[r2SCAN meta-GGA] amorphous InGaZnO4 of low density (4.75 g/cm³), Zn atom (neighbours O at 1.93, 1.97, 2.03 and 2.05 Å; nearest metal Zn at 2.99 Å), defect-free, quenched sample 1 (remark: not checked against measurements; a learned potential made the glass): ΔEB(Zn 1s, initial state) with respect to the pristine-film Zn average = -0.52 eV